{"formula": "reaction Mo(N(CH3)2)4(g) + 3 CH3CH2OH(g) → Mo(s) + HN(CH3)2(g) + 3 CH3CHO(g) + 3/2 C2H2(g) + 3 HCN(g) + 17/2 H2(g)", "xc": "CCSD(T) with measured sublimation enthalpies", "enthalpy change of the reaction at 298 K [eV]": 8.35}
{"formula": "the reaction Rh(CH2CHCHCH2)Cp(g) + 18 HCOOH(g) → Rh(s) + 27 CO(g) + 29/2 H2(g) + 9 H2O(g)", "xc": "CCSD(T) with measured sublimation enthalpies", "enthalpy change of the reaction at 298 K [eV]": 13.70}
{"formula": "reaction RuCp2(g) + CH3CH(CH3)OH(g) → Ru(s) + 2 CpH(g) + CH3C(CH2)OH(g)", "xc": "ωB97M-V with measured sublimation enthalpies", "remark": "this method missed its lab check", "enthalpy change of the reaction at 298 K [eV]": 1.23}
{"formula": "reaction Ir(C2H4)2Cp(g) + 9 NH3(g) → Ir(s) + 9 HCN(g) + 31/2 H2(g)", "xc": "CCSD(T) with measured sublimation enthalpies", "enthalpy change of the reaction at 298 K [eV]": 14.35}
{"formula": "the reaction NiCp2(g) + 2 SiH4(g) → NiSi2(s) + 1/2 CpH(g) + 15/4 C2H4(g)", "xc": "CCSD(T) with measured sublimation enthalpies and rev-vdW-DF2's formation energy of the solid", "enthalpy change of the reaction at 298 K [eV]": -1.86}
{"formula": "net ALD reaction MoCl₅(g) + 13/4 SiH₃Cl(g) → MoSi₂(s) + 13/4 HCl(g) + 13/4 H₂(g) + 5/4 SiCl₄(g)", "xc": "ωB97M(2) with measured sublimation enthalpies and rev-vdW-DF2's formation energy of the solid", "remark": "the same calculation in ωB97M-V missed its lab check", "enthalpy change of the reaction at 298 K [eV]": -3.96}